{"formula": "amorphous oxide of Ga and Zn in the atomic ratio 1:1", "case": "O atom (of those within 4 Å) whose 1s level changes most at an O vacancy (charge 0)", "xc": "r2SCAN with a full core hole", "remark": "such values missed their lab check; a learned potential made the glass; some sites include a lasting rearrangement of the glass", "average defect-induced shift in the absorption onset of the O K edge, same atom with and without the defect, for the 4 absorbing sites bonded to 3 Ga [eV]": -0.49, "E_onset(defect) − E_onset(defect-free) for the O K edge of the same atom, averaged over the 6 sites bound to 1 Ga and 2 Zn [eV]": -0.36, "E_onset(defect) − E_onset(defect-free) for the O K edge of the same atom, averaged over the 5 sites bound to 1 Ga and 3 Zn [eV]": 0.17, "⟨ΔE_centroid⟩ (O K-edge XAS, same atom with defect minus without, mean over 32 sites) [eV]": 0.04, "shift in the center of gravity of the O K-edge absorption spectrum relative to the same atom in the defect-free structure, lowest value among 32 sites [eV]": -0.48, "shift of the intensity-weighted mean energy of the oxygen K-edge absorption from the same atom's defect-free value, maximum over 32 sites [eV]": 0.56}
{"formula": "gas-phase protolysis NbCp(CO)4 + HCOOH → Nb(HCOO)(CO)4 + CpH", "xc": "ωB97M-V//ωB97X-D3(BJ)", "remark": "this method missed its lab check on activation energies", "298 K activation enthalpy for the singlet channel measured from the separated-reactant asymptote [kJ/mol]": 155.0}